tetragonal WSi2 in I4/mmm; r²SCANh; heat of formation -0.34 eV/atom; vs experiment: formation enthalpy = -94.1 kJ/mol (298 K)